Formula, Case, Functional, Result
solid Zr(C5H15N2Si)3Cl (C5H15N2Si has SMILES CN(C)[N-][Si](C)(C)C), "molecular solid, space group: P21/c, formula units per primitive cell: 4", rev-vdW-DF2, mean Zr-Cl bond length 2.513 Å; mean Zr-N bond length 2.210 Å; shortest intermolecular Cl-H contact 2.52 Å; shortest intermolecular H-H contact 2.15 Å; shortest intermolecular C-H contact 2.83 Å
solid Zr(C16H22Si)Cl2 (C16H22Si has SMILES CC(C)(C)c1c[cH-]c([Si](C)(C)c2ccc[cH-]2)c1), "molecular crystal, SG P21/c, 4 f.u./primitive cell, disordered structure treated as ordered", rev-vdW-DF2, mean Zr-Cl bond length 2.440 Å; mean Zr-C bond length 2.536 Å; shortest intermolecular Si-H contact 2.88 Å; shortest intermolecular Cl-H contact 2.57 Å; shortest intermolecular C-H contact 2.61 Å
solid Zr(C8H8F3)2Cl2 (C8H8F3 has SMILES FC(F)(F)CC[c-]1cccc1), "molecular crystal, space group C2/c, 2 formula units per primitive cell", rev-vdW-DF2, mean Zr-Cl bond length 2.456 Å; mean Zr-C bond length 2.520 Å; shortest intermolecular Cl-H contact 2.59 Å; shortest intermolecular F-H contact 2.48 Å; shortest intermolecular C-H contact 2.92 Å; shortest intermolecular Zr-F contact 4.03 Å